Computed values

[r²SCAN] an O vacancy with added 2 H near the interface of amorphous HfO2 on amorphous SiO2, 2.7 Å into the amorphous HfO2 from interface 1 (remark: one site in one model; includes a wider rearrangement of the stack; a lower structure may be missing; not checked against measurements): energy gained by binding 2 separate interstitial H atoms from 3.8 Å into a-HfO2 (positive if bound), EF at the middle of the a-HfO2 band gap = -0.74 eV